Calculated properties

| Crystal | Symmetry | Case | Functional | Remark | Result |
|---|---|---|---|---|---|
| AlGaN2 | P3m1 | on the lattice of InAlN2 | rSCAN | - | directionally averaged hole effective mass (harmonic mean) 0.507 m₀ |
| AlCdCuSe3 | Cm | - | r2SCAN meta-GGA | doubtful | directionally averaged hole effective mass (harmonic mean) 0.341 m₀ |
| As6BiPRu4 | Cm | - | r²SCAN-L | doubtful | directionally averaged hole effective mass (harmonic mean) 0.308 m₀ |
| Ca2PtSe | R-3m | - | GGA-PBEsol | - | directionally averaged hole effective mass (harmonic mean) 0.234 m₀; G_VRH 27.50 GPa; VRH Young's modulus 70.73 GPa; C11 88.20 GPa; C12 31.42 GPa |
| AlNbO4 | P2/c | - | DFT-LDA | doubtful | directionally averaged hole effective mass (harmonic mean) 2.013 m₀ |
| BGaNP | P3m1 | -3.6% biaxial strain in the (0001) plane, other dimensions held | GGA-PBEsol | - | directionally averaged hole effective mass (harmonic mean) 0.399 m₀; strain-induced change in total energy 45.09 meV/atom; average in-plane normal stress (+ tensile, − compressive) -18.36 GPa |
| BaFTe2Y | P4/mmm | - | AM05 | - | directionally averaged hole effective mass (harmonic mean) 0.358 m₀ |
| MgSe2Te3Zn4 | I-4m2 | - | r2SCAN meta-GGA | - | directionally averaged hole effective mass (harmonic mean) 0.307 m₀ |
| CdPbSSe | R3m | - | r2SCAN meta-GGA | - | directionally averaged hole effective mass (harmonic mean) 0.509 m₀ |
| Ba2Bi2O2S3 | C2/m | - | r2SCAN meta-GGA | doubtful | directionally averaged hole effective mass (harmonic mean) 0.779 m₀ |
| AgAuCdS4Si | I-4 | - | AK13 | - | directionally averaged hole effective mass (harmonic mean) 1.140 m₀ |
| LiScSeTe | P3m1 | - | MVS | - | directionally averaged hole effective mass (harmonic mean) 0.359 m₀ |
| GaInSe2 | P21/m | - | r²SCAN+SOC | - | directionally averaged hole effective mass (harmonic mean) 0.641 m₀ |
| Al2SnSe | I-42d | - | GGA-PBEsol | doubtful | directionally averaged hole effective mass (harmonic mean) 0.479 m₀ |
| NbO5SSnTa | Cm | - | r2SCAN meta-GGA | - | directionally averaged hole effective mass (harmonic mean) 0.804 m₀ |
| CaO8P2Zr | C2/m | - | GGA-PBEsol | doubtful | directionally averaged hole effective mass (harmonic mean) 3.418 m₀ |